DFT results

Formula	Symmetry	System	Theory	Remark	Substitutional energy [eV]
In6PAs3Sb2	P3m1	Sn substituting for In (site 1 of 6), 1 in 18	AM05	doubtful: it includes the strain energy of another functional's geometry	0.48
AuCuSn2	P-6m2	Bi substituting for Sn (next to 6 Au), 1 in 16	r²SCAN	doubtful	0.49
P	Cmce	As substituting for P, 1 in 24	PBE+D3(BJ)	-	0.18
ordered Ga₀.₅Al₀.₅As₀.₇₅Sb₀.₂₅	C2, no. 5	P atom occupying an As lattice site (site 1 of 2), 1 in 12	PBEsol	-	-0.19
Hg1 Na4 P2	R3̄m, no. 166	Se atom occupying a P lattice site, 1 in 8	r²SCAN	-	-0.62
Al1 As2 Ga2 N1	Imm2, no. 44	Zn atom occupying a Ga lattice site (next to 4 As), 1 in 10	PBEsol	-	0.56
ordered Cd₀.₅Zn₀.₅Se₀.₅Te₀.₅	P3m1, no. 156	vanadium atom occupying a Zn lattice site (next to 1 Se and 3 Te), 1 in 8	PBE	-	1.39
Mn1 Ta2 V3	R3̄m, no. 166	Nb atom occupying a vanadium lattice site, 1 in 12	PET-OMat-S (machine-learned potential)	-	0.74
ordered W₀.₅Mo₀.₅O₃	P4mm, no. 99	Ta atom occupying a W lattice site, 1 in 4	vdW-DF-C09	doubtful: it includes the strain energy of another functional's geometry	-0.75
ordered AlSe₀.₆₂₅S₀.₃₇₅	Pm, no. 6	Cd atom occupying an Al lattice site (site 7 of 8), 1 in 16	PBE+D3(BJ)	-	1.56
titanium orthosilicate (TiSiO₄)	C2, no. 5	Ta atom occupying a Ti lattice site, 1 in 6	optB88-vdW	doubtful: it includes the strain energy of another functional's geometry	2.22
Lu4 P2 S3	P6̄m2, no. 187	Ge atom occupying a P lattice site (site 2 of 2), 1 in 6	LDA	doubtful: it includes the strain energy of another functional's geometry	1.18
Al1 In2 O6 Sc1	R3, no. 146	Y atom occupying an Al lattice site, 1 in 4	r²SCAN	-	-0.94
ordered In₀.₅Al₀.₅BP₂	Amm2, no. 38	Sn atom occupying an Al lattice site (site 1 of 2), 1 in 4	r²SCAN+rVV10	-	2.40
rock-salt yttrium monoantimonide	Fm3̄m, no. 225	Si atom occupying a Sb lattice site, 1 in 16	PBEsol	-	1.32
BaLaCuBO5	P4bm	In substituting for Cu, 1 in 4	vdW-DF-cx	doubtful: it includes the strain energy of another functional's geometry	-0.92
Ti₂CSn MAX phase	-	Ga atom occupying a Sn lattice site, 1 in 8	MACE-MPA-0 (machine-learned potential)	-	-0.13
Mo3 Te8 Zr1	Pm, no. 6	Br atom occupying a Te lattice site (site 3 of 8), 1 in 16	PET-OMat-S (machine-learned potential)	doubtful: it includes the strain energy of another functional's geometry	-0.64
t-tellurium	-	substitutional P, 1 in 27	PBE+D3(BJ)	doubtful	0.45
SrAg2Si2	I4/mmm	Ge substituting for Si, 1 in 10	PET-OMAD-S (machine-learned potential)	-	-0.07
Ge1 O6 Si2	C2, no. 5	Al atom occupying a Si lattice site, 1 in 8	PET-OMat-S (machine-learned potential)	-	1.66
PtIn2	Fm-3m	Au substituting for Pt, 1 in 8	PET-OMAD-S (machine-learned potential)	-	0.61
TiSiC2	P3m1	Ta substituting for Ti (site 1 of 2), 1 in 8	vdW-DF-C09	doubtful: it includes the strain energy of another functional's geometry	0.57
Ge2Sc2Te5	P-3m1	Hg substituting for Sc, 1 in 8	MACE-MPA-0 (machine-learned potential)	doubtful: it includes the strain energy of another functional's geometry	2.50